compound	case	functional	remark	CTL (-2/-3) referenced to the VBM of single-layer WS2 [eV]
V_S–Cl complex near the a-HfO2/1L-WS2 interface	distance to interface 1 = 1.5 Å, in 1L-WS2	r2SCAN+rVV10	one site in one model; one charge is only metastable; includes a wider rearrangement of the stack; its depth differs with its charge; the same calculation in HSE06 missed its lab check	1.83